Calculated properties

Compound, Symmetry, Theory, Magnetization M [μ_B/atom]
SnVS4, "P2/m, monoclinic", r2SCAN+D3(BJ), 0.17